Computed values

We ran r2SCAN on BaPdIn2 (Cmcm) and found that its G-modulus is 22 GPa and its Young's modulus of elasticity is 56 GPa. When Hf₂O₃Te (Pcca, no. 54) is calculated with r²SCAN+rVV10, the G-modulus is 52 GPa and the Young's modulus of elasticity is 128 GPa. We ran r2SCAN on Mg6SeS5 (C2/m) and found that its G-modulus is 55 GPa and its Young's modulus of elasticity is 134 GPa. When C₅Ta₂Ti₄ (C2/m, no. 12) is calculated with r2SCAN, the G-modulus is 171 GPa and the Young's modulus of elasticity is 411 GPa. We ran r2SCAN on NPTi₂ (P6₃/mmc, no. 194) and found that its G-modulus is 140 GPa and its Young's modulus of elasticity is 344 GPa. We ran r2SCAN on Cs2CuBi (Cmcm) and found that its G-modulus is 4 GPa and its Young's modulus of elasticity is 12 GPa. When Ge₄Pd₉Rb₃Si₂ (Imma, no. 74) is calculated with r2SCAN, the G-modulus is 36 GPa and the Young's modulus of elasticity is 96 GPa. When B₂RuV₂ (Pmmn, no. 59) is calculated with PBEsol, the G-modulus is 208 GPa and the Young's modulus of elasticity is 505 GPa. We ran r²SCAN+rVV10 on BaGe₆ (R3̄m, no. 166) and found that its G-modulus is 42 GPa and its Young's modulus of elasticity is 102 GPa. We ran r²SCAN+rVV10 on Ca3YF9 (Pm-3m) and found that its G-modulus is 50 GPa and its Young's modulus of elasticity is 129 GPa. When BeAl₂O₄ (beryllium aluminate) (Pnma, no. 62) is calculated with r2SCAN, the G-modulus is 163 GPa and the Young's modulus of elasticity is 398 GPa. Measurements on it find a shear modulus of 160 GPa (chrysoberyl, single crystal, 298 K, isotropic average) and a Young's modulus of 446 GPa. We ran r2SCAN on CoFe₄ (I4/mmm, no. 139) and found that its G-modulus is 93 GPa and its Young's modulus of elasticity is 240 GPa. We ran r2SCAN on Co₄Mo₃NbSi₄ (Pm, no. 6) and found that its G-modulus is 126 GPa and its Young's modulus of elasticity is 322 GPa. When As₃Pd (Im3̄, no. 204) is calculated with r2SCAN, the G-modulus is 39 GPa and the Young's modulus of elasticity is 103 GPa. When ScSi₄Te₄Zr₃ (P4mm, no. 99) is calculated with PBEsol, the G-modulus is 56 GPa and the Young's modulus of elasticity is 140 GPa. When BaNbO₆SrZr (R3̄, no. 148) is calculated with r2SCAN, the G-modulus is 49 GPa and the Young's modulus of elasticity is 128 GPa. When zinc-blende manganese selenide is calculated with r²SCAN+rVV10, the G-modulus is 14 GPa and the Young's modulus of elasticity is 39 GPa. When CN₂Zr₃ (I4/mmm, no. 139) is calculated with r2SCAN, the G-modulus is 176 GPa and the Young's modulus of elasticity is 429 GPa. When BaThO₃ (barium thorate) (Pnma, no. 62) is calculated with r²SCAN+rVV10, the G-modulus is 52 GPa and the Young's modulus of elasticity is 137 GPa. We ran r2SCAN on CaHg₃O₂ (C2/m, no. 12) and found that its G-modulus is 23 GPa and its Young's modulus of elasticity is 59 GPa. When Ba₃BrO₆Ti₂ (P4/nmm, no. 129) is calculated with r²SCAN+rVV10, the G-modulus is 46 GPa and the Young's modulus of elasticity is 116 GPa. When CdAl3Sb3Te (Pmm2) is calculated with r2SCAN, the G-modulus is 26 GPa and the Young's modulus of elasticity is 67 GPa. When marcasite-type ruthenium dinitride is calculated with r2SCAN, the G-modulus is 181 GPa and the Young's modulus of elasticity is 454 GPa. When C₃Cs₂Hf₄O₆Zr₂ (P2₁/c, no. 14) is calculated with r2SCAN, the G-modulus is 41 GPa and the Young's modulus of elasticity is 110 GPa. When alpha-zirconium monosilicide is calculated with r2SCAN, the G-modulus is 99 GPa and the Young's modulus of elasticity is 244 GPa. When Fe₅Sb₄Ti₄ (P4̄3m, no. 215) is calculated with r2SCAN, the G-modulus is 62 GPa and the Young's modulus of elasticity is 159 GPa. When Mg₆O₂₀Sn₇ (P1̄, no. 2) is calculated with r2SCAN, the G-modulus is 80 GPa and the Young's modulus of elasticity is 204 GPa. When Ni2BeSi (P21) is calculated with r2SCAN, the G-modulus is 110 GPa and the Young's modulus of elasticity is 280 GPa. When MnTiV4O14 (P-1) is calculated with r²SCAN+U, the G-modulus is 28 GPa and the Young's modulus of elasticity is 65 GPa. When AsLi₂Mg₂Sb (I4̄2d, no. 122) is calculated with r²SCAN+rVV10, the G-modulus is 34 GPa and the Young's modulus of elasticity is 82 GPa. When HfMo₃O₄₈TaY₂₃ (P1, no. 1) is calculated with r2SCAN, the G-modulus is 73 GPa and the Young's modulus of elasticity is 190 GPa. We ran r²SCAN+rVV10 on AsAuGeTe (R3m, no. 160) and found that its G-modulus is 12 GPa and its Young's modulus of elasticity is 34 GPa.